Simulation summary

With HLE17, we obtain for neutral interstitial H (H$_{\mathrm{i}}$) in Ba$_2$MgO$_6$Se [#225] (40-atom cell) a calculated widest gap near the Fermi level of 1.992 eV and a calculated gap between filled and empty levels of 0.180 eV.

Calculations on 2H-MoS2 [P63/mmc] with LDA (VWN) yield a calculated widest gap near the Fermi level of 0.810 eV and a calculated gap between filled and empty levels of 0.810 eV.

Calculations on Ag on the Cd site (Ag$_{\mathrm{Cd}}$) (site 3 of 5) in Cd$_5$S$_5$TeZn [#156] (1 in 20) with SCAN0 yield a calculated widest gap near the Fermi level of 1.385 eV and a calculated gap between filled and empty levels of 0.000 eV.

Calculations on B on the Ga site (B$_{\mathrm{Ga}}$) (site 1 of 2) in Al$_3$Ga$_2$In$_2$N$_7$ [#160] (1 in 6) with HSE06 yield a calculated widest gap near the Fermi level of 1.911 eV and a calculated gap between filled and empty levels of 1.911 eV.